[HSE06 ΔSCF on r2SCAN geometries] monoclinic HfO2, silicon–aluminum complex (Si_Hf–Al_Hf), charge -1, atom: O with 1 Si at 1.66 Å, 1 Al at 1.99 Å and 1 Hf at 2.15 Å, 1.7 Å from the defect (remark: such values missed their lab check): O 1s core-level shift relative to the same site in the perfect crystal = 0.67 eV, O 1s core-level binding energy shift relative to the average over O sites in the perfect crystal = 0.41 eV
[transition-state theory on ωB97M-V//r2SCAN+rVV10] a-SiO2 (4.1 OH/nm²), reaction O-H* + Hf(NMe2)4 → O-Hf(NMe2)3* + HNMe2 (Hf(NMe2)4 = tetrakis(dimethylamido)hafnium) at a full inhibitor layer of dichlorodimethylsilane (bound by SiMe2Cl2 + H* → SiC2H6Cl* + HCl; 2.8 per nm²), 1.45 nm² cell, gas at 10 Pa (remark: not checked against measurements; from a constrained structure, not a true saddle; one patch of a glass that a learned potential made; the slab has a lower form; with estimated vibrations): log10 of the net rate per site in s⁻¹ at 150 °C, for this reaction in the absence of competing ones = 1.9, log10 of the net rate per site in s⁻¹ at 250 °C, for this reaction in the absence of competing ones = 0.5, log10 of the net rate per site in s⁻¹ at 350 °C, for this reaction in the absence of competing ones = -0.4
[PBEsol on HSE06 geometries] β-N4Si3, vacancy–aluminum complex (V_N–Al_Si), charge +1, spin 1/2, on the N site with 3 Si at a mean 1.73 Å, about Cs symmetry, nucleus: N with 3 Si at 1.69 to 1.76 Å, 1.69 Å from the atom with the most spin (remark: this charge is never the stable one): a_iso(¹⁴N) = 15.7 MHz, dipolar hyperfine coupling T of ¹⁴N (A∥ = A_iso + 2T) = 3.04 MHz, ¹⁴N quadrupole coupling constant e²qQ/h = -1.87 MHz, local spin population from Voronoi analysis = 0.063 electrons
[r2SCAN] a-InGaZnO4, In atom (with a share of the trapped electrons; neighbours O at 2.10, 2.12 and 2.15 Å; nearest metal Ga at 3.12 Å; 1.69 Å from the defect) at an O vacancy (charge 0; the missing O was bonded to 3 In and 1 Ga; nearest metals In at 1.7 Å, In at 2.2 Å, Ga at 2.2 Å, In at 2.3 Å and Ga at 3.5 Å) (remark: such values missed their lab check, which had only other elements; a learned potential made the glass; it may ionize in a larger cell): ¹¹⁵In C_Q = 159 MHz, quadrupolar asymmetry = 0.36
[r2SCAN] single hydrogen atom at an oxygen vacancy site in amorphous In-Ga-Zn oxide, cation ratio In:Ga:Zn = 2:1:1, charge -1, with H bonded to Zn at 1.70 Å, In at 1.85 Å, In at 2.26 Å, and 2.37 Å from the nearest O (remark: a learned potential made the glass; this method's wavenumbers just missed their lab check): ω_max of H (harmonic) = 1546 cm-1, net Bader charge of H = -0.47 e
[rev-vdW-DF2//r2SCAN+rVV10] bare Ru(0001), reaction Ru(dmbd)(CO)3 → C9H9O3Ru* + H* (by C-H scission; Ru(dmbd)(CO)3 = tricarbonyl(2,3-dimethylbutadiene)ruthenium) at a full inhibitor layer of bis(dimethylamino)dimethylsilane (bound by SiMe2(NMe2)2 → SiC6H17N2* + ½ H2; 1.9 per nm²), 1.57 nm² cell (remark: not checked against measurements; the inhibitors move aside, over an unknown barrier): reaction energy from the separated reactants to the adsorbed products = 0.20 eV
[HSE06 on r2SCAN geometries] a-InGaZnO (In:Ga:Zn = 3:1:1), In atom (bonded to 5 O; 2.59 Å from the defect) at interstitial H (charge +1; as a hydroxyl; nearest metals In at 2.6 Å, In at 2.6 Å, In at 2.8 Å, In at 2.9 Å and In at 3.1 Å) (remark: such values missed their lab check, which had only other elements; a learned potential made the glass): ¹¹⁵In C_Q = -192 MHz
[rev-vdW-DF2] splitting of chemisorbed SiCl2CH3 into adsorbed SiClCH3 and a chlorine adatom on Si-terminated WSi2(112) with the tetragonal structure (remark: not checked against measurements): reaction energy at infinite separation of the adsorbed species = -0.36 eV
[RPBE + defect scattering theory] orthorhombic SiZr (Cmcm) (remark: not checked against measurements; this defect holds the excess only below a site fraction of about 7e-11 at 400 °C): off-stoichiometry residual resistivity coefficient per at.% Si excess, for Si-rich material with V_Zr vacancies at low defect concentration = 108 μΩ cm
[HSE06 (partly with r2SCAN force constants) + T-matrix and Boltzmann transport] α-Ge, substitutional lead, neutral, 1e20 defects/cm³ (remark: the same calculation in r2SCAN missed its lab check): avg. phonon-defect relaxation rate 1/τ_def (f = 0.5 THz) = 0.047 ns⁻¹, avg. phonon-defect relaxation rate 1/τ_def (f = 1 THz) = 1.6 ns⁻¹, avg. phonon-defect relaxation rate 1/τ_def (f = 1.5 THz) = 110 ns⁻¹, avg. phonon-defect relaxation rate 1/τ_def (f = 2 THz) = 52 ns⁻¹, avg. phonon-defect relaxation rate 1/τ_def (f = 3 THz) = 41 ns⁻¹, avg. phonon-defect relaxation rate 1/τ_def (f = 4 THz) = 12 ns⁻¹
[HSE06] nitrogen substituting for oxygen in amorphous indium zinc oxide with In:Zn = 1:1, at an O site originally bonded to Zn at 1.86 Å, Zn at 1.88 Å, In at 2.07 Å, Fermi level at the conduction band minimum, against ½N2 and ½O2 (remark: a learned potential made the glass; not checked against measurements, and a related check on crystals missed; a single hole may be bound too weakly; one site in one model): formation energy of the defect in the 0 charge state = 4.32 eV
[r2SCAN] amorphous indium gallium oxide with an atomic In:Ga ratio of 1:1, Ga atom (neighbours O at 1.86, 1.86, 1.90, 1.91 and 2.13 Å; nearest metal In at 2.99 Å; 3.01 Å from the defect) at an O vacancy (charge +2; the missing O was bonded to 1 In and 2 Ga; nearest metals Ga at 1.7 Å, Ga at 1.8 Å, In at 2.1 Å, Ga at 3.0 Å and Ga at 3.2 Å) (remark: such values missed their lab check; a learned potential made the glass): NQCC C_Q for Ga-71 = 7.8 MHz, quadrupolar asymmetry = 0.78
[PBEsol] polar orthorhombic (Pca21) Hf0.5Zr0.5O2 with Al on 6.25% of the cation sites, Si on 3.12% of the cation sites and compensating vacancies on 1.56% of the O sites, stress-free, one quasi-random Zr15Hf14Al2SiO63 cell, uniform polarization reversal with oxygen crossing the cation planes, through Pbcm (remark: the same calculation in r2SCAN+rVV10 missed its lab check; the polar phase is strongly distorted; real films switch at far lower fields): intrinsic coercive field from the maximum slope of the switching path, forward = 15.4 MV/cm, backward intrinsic coercive field (maximum-slope estimate from the switching path) = 32.0 MV/cm
[optB88-vdW//rev-vdW-DF2] CH3NH2_ads on nickel (111) (remark: the same calculation in rev-vdW-DF2 missed its lab check on binding energies): adsorption free energy in the harmonic approximation at 200 °C and 10 Pa = 0.07 eV, adsorption free energy in the harmonic approximation at 300 °C and 10 Pa = 0.31 eV, adsorption free energy in the harmonic approximation at 400 °C and 10 Pa = 0.56 eV
[r2SCAN+rVV10//rev-vdW-DF2] surface reaction MoCl5_ads → MoCl4_ads + Cl_ads on Mo(110) with 5.3 × 10¹⁴ cm⁻² of preadsorbed Cl, 1.12 nm² cell (remark: the same calculation in rev-vdW-DF2 missed its lab check on clean surfaces' barriers; the layer rearranges into a higher form than its reference, and a lower one may exist; the barrier may be too low, as DFT didn't follow the whole path): transition-state energy relative to the gas-phase reactant = -4.71 eV
[rev-vdW-DF2] subsurface interstitial F under the Si-terminated TaSi2(10-12) surface, 1.0 F atoms/nm², most stable site 2.15 to 4.3 Å deep (remark: a host atom moved far off its site): F height above the topmost atoms of the clean surface = -3.57 Å, shortest F–Si distance = 1.78 Å, q_Bader(F) = -0.95 e
[r2SCAN+rVV10] NH2 on a-Al2O3 with 7.2 F per nm², coverage 0.90 per nm², intact (remark: one small patch, and a learned potential made the glass; the surface is metastable, as it has a lower form): shortest bond from adsorbate N to surface Al = 1.99 Å, largest Δr(N–H) upon adsorption = -0.007 Å
[optB88-vdW//rev-vdW-DF2] BN(C(CH3)(NCH3))(CH3) adsorbed on Ir(111) (remark: the same calculation in rev-vdW-DF2 missed its lab check): E_f (vs. BH3(g), NH3(g), CH4(g), H2(g)) = 0.39 eV
[rev-vdW-DF2] surface step CCCHCHO* + O* → CCCHCO* + OH* on the (111) face of copper (remark: not checked against measurements): reaction energy at infinite separation of the adsorbed species = 0.27 eV
[LDA] aluminum-doped ZrO2 in the polar Pca2_1 phase, Al on 6.25% of cation sites with compensating V_O on 1.56% of O sites, (111) film at 0% biaxial strain, one quasi-random Zr30Al2O63 cell, uniform polarization reversal with the polar and spacer layers swapping roles (remark: the same calculation in r2SCAN+rVV10 missed its lab check; real films switch at far lower fields): intrinsic coercive field from the maximum slope of the switching path, forward = 5.6 MV/cm, backward intrinsic coercive field (maximum-slope estimate from the switching path) = 4.0 MV/cm
[r2SCAN+rVV10] amorphous Si28B6P4O75 (BPSG, 3 B : 2 P : 14 Si), reaction B-O + H2 → B-H + H-O of one molecule with one B-O bond, at one 1.35 Å bond picked as typical, with the attacked B bonded to 3 O, and the leaving O to 1 B and 1 Si at an angle of 142° to the bond (remark: not checked against measurements; the glass is a bond-switching model): ΔE(free molecule + empty glass → pre-reaction complex) = -0.10 eV
[LAK on r2SCAN geometries] a-In2O3, O atom (bonded to 3 In; 3.08 Å from the defect) (the higher in coupling of 2 such) at an O vacancy holding one H (charge -1; as H on metal; the missing O was bonded to 3 In; nearest metals In at 2.1 Å, In at 2.4 Å, In at 2.5 Å, In at 3.2 Å and In at 3.6 Å) (remark: such values missed their lab check; a learned potential made the glass; it may ionize in a larger cell; metals trap two of the electrons, and in HSE06 such forms are almost never as stable as charge +1; includes a lasting rearrangement of the glass): ¹⁷O NMR quadrupolar coupling parameter C_Q = 3.64 MHz
[HSE06] 4H-CSi (P6_3mc), carbon-site fluorine, on the quasi-cubic site of C, net spin 0 μB at charge +1 and 1 μB at charge 0: mass-weighted displacement ΔQ between charge states +1 and 0 = 1.90 amu^½ Å, peak atomic displacement for the +1/0 charge-state pair = 0.28 Å
[r2SCAN+rVV10] H2Se on an otherwise clean W(110) surface, coverage 0.88 per nm², intact (remark: this method missed its lab check; at best metastable, as a reacted form is lower in r2SCAN+rVV10): adsorption energy (negative if bound) = -1.22 eV